Calculated properties

With rSCAN, we obtain for MnFe3 [P4/mmm] an average DOS within approximately ±0.2 eV of the Fermi level of 0.933 states/eV per atom, an average v_F of 2.939 10⁵ m/s, a degree of spin polarisation around E_F of -0.39 % and a largest on-site spin moment of 2.793 μ_B.

With DFT-r2SCAN, we obtain for cubic ReO₃ (uniaxial strain ∥ [001]: +1%) an average v_F of 8.691 10⁵ m/s, a ΔE vs. the undeformed cell of 2.370 meV/atom and a uniaxial normal stress (compression negative) of 6.073 GPa.

With GLLB-SC, we obtain for SnO₂ [P3₁21] (remark: doubtful) a directionally averaged hole effective mass (harmonic mean) of 2.134 m_e.

With DFT-PBE, we obtain for PtZrGe [F-43m] a lowest zone-center optical phonon frequency (negative if imaginary) of 169.9 cm-1, an average electronic part of the relative permittivity of 17.80, a direction-averaged n(0) of 4.219 and a n_e − n_o of 0.000.

With DFT-r2SCAN, we obtain for rock-salt HgS [Fm-3m] an average DOS within approximately ±0.2 eV of the Fermi level of 0.438 states/eV per atom and an average v_F of 5.129 10⁵ m/s.

With rev-vdW-DF2, we obtain for GaIn₅NAs₅ [P3m1] a theoretical energy gap of 0.0 eV.

Calculations on P₂TaNbO₈ [I-4m2] (at the lattice parameters of B₂TaNbO₈) with DFT-PBE yield a theoretical energy gap of 0.0 eV.

Calculations on cubic SrTiO3 [Pm-3m] (+1% uniaxial strain along [001]) with vdW-DF (remark: doubtful) yield a directionally averaged hole effective mass (harmonic mean) of 1.234 m_e.

Calculations on In₂Cu₃Ni₃ [R-3m] with DFT-r2SCAN yield a theoretical energy gap of 0.0 eV.

Calculations on Zn₂SO [Cm] (sheared by +4.5% between the [001] and [100] axes) with HSE06@PBE yield a theoretical energy gap of 2.6 eV. Experiment gives ZnO0.5S0.5 (alloy) a band gap of 2.6 eV (film).

With PW91, we obtain for GaYN₂ [R-3m] a lowest zone-center optical phonon frequency (negative if imaginary) of 88.05 cm-1.

Calculations on Ga2AlN2Sb [Imm2] with DFT-PBEsol (remark: without LO-TO splitting) yield a highest Γ-point phonon frequency of 722 cm-1.

Calculations on double perovskite NbScBa₂O₆ with SCAN yield a V/N of 14 Å³ per atom.

With DFT (LDA), we obtain for bcc Fe an average DOS within approximately ±0.2 eV of the Fermi level of 0.976 states/eV per atom, an average v_F of 4.102 10⁵ m/s, a degree of spin polarisation around E_F of 43.89 % and a largest on-site spin moment of 2.117 μ_B. In experiments on it, the ordered moment is 2.18 μB (for Fe, spin moment, 3d plus 4s, neutron diffraction).

Calculations on Ga3AlO6 [Cm] (+3% shear strain between [100] and [010]) with rSCAN yield a directionally averaged hole effective mass (harmonic mean) of 3.443 m_e.

With DFT-r2SCAN, we obtain for Ba2Sn3 [Immm] an average DOS within approximately ±0.2 eV of the Fermi level of 0.497 states/eV per atom.

Calculations on TaHf₂Y [Pmm2] with DFT (LDA) yield an average DOS within approximately ±0.2 eV of the Fermi level of 1.010 states/eV per atom.

Calculations on RuTiW₂O₈ [Pm] ((001) biaxial strain, ε_∥ = +1.5%, ε_⊥ = 0) with DFT-PBE yield a mean nearest-neighbour (NN) spacing of 1.945 Å, a shortest W–neighbor distance in the first coordination shell of 1.851 Å and a d_max from W to its first coordination shell of 2.092 Å.

Calculations on SbGa₃N₂AsP [Cm] with DFT-r2SCAN yield a V/N of 18 Å³ per atom.

With GW (G0W0 from PBE), we obtain for WZ AlAs a theoretical energy gap of 2.4 eV. Experimentally, AlAs (phase not stated) has a band gap of 2.2 eV (at 0 or 4 K).

With r2SCAN+D3(BJ), we obtain for HfCl₃ [P6₃/mcm] (pressurized to 1.5 GPa) a unit-cell parameter a of 6.117 Å, a unit-cell parameter c of 5.860 Å, a theoretical density of 4.982 g/cm³, a mean nearest-neighbour (NN) spacing of 2.501 Å, a shortest Cl–neighbor distance in the first coordination shell of 2.501 Å and a d_max from Cl to its first coordination shell of 2.501 Å.

Calculations on V2Re3CoGa2 [R3m] with DFT-PBEsol yield an enthalpy of formation of -0.1 eV per atom.

With DFT-PBE, we obtain for NiFeO₂ [R-3m] a largest on-site spin moment of 3.399 μ_B.

With PET-MAD-S 1.6 (machine-learned potential), we obtain for Sn₅Si₇ [Cm] a V/N of 26 Å³ per atom.